## InGaAlP3 (P3m1), -1% biaxial strain in the (0001) plane
AM05 results
volume: 21.7 Å3/atom